Computed values

| formula | space group | theory | enthalpy of formation [eV per atom] |
|---|---|---|---|
| MgTiNi | P4/nmm | PET-OMat-S (machine-learned potential) | -0.26 |